Task: estimate the LAK ΔSCF on r2SCAN geometries result for a W atom (bonded to 1 N at 1.90 Å, 1 O at 1.94 Å and 5 W at 2.61 to 3.27 Å; bonded to the added N; in the electrode's outer plane that the polarization points towards) at interstitial N (in the electrode's outer plane that the polarization points towards) in a stack of W(001)/o-Hf0.5Zr0.5O2/W(001) heterostructure with excess O at an areal density of 6.0 nm⁻² (remark: atoms' shifts narrowly missed their lab check; one small model of the interface; the stack has a lower, rebuilt form; atoms move off their sites).
Answer: W 4f core-level shift (CLS) referenced to the same atom in the defect-free cell 0.48 eV